* B2CaH8 (Cm, #8): r²SCAN magnetic moment 0.00 Bohr magnetons per atom
* EuGa4Yb (P-6m2, #187): r²SCAN maximum atomic magnetic moment μ_max 6.79 μ_B, saturation magnetic polarisation J_s 0.00 T, magnitude of the spin polarization at the Fermi level 0.0 %, E(lowest non-FM order) − E(FM) -6 meV per magnetic atom
* InK2ScSe4 (P2/m, #10): r2SCAN+rVV10 (remark: the crystal is unstable) energy required to release solid Se 1.10 eV atom⁻¹
* LaSbSm (P4/nmm, #129): the free ion's multiplets 300 K effective moment of the f-block ion in the free-ion limit 1.6 μ_B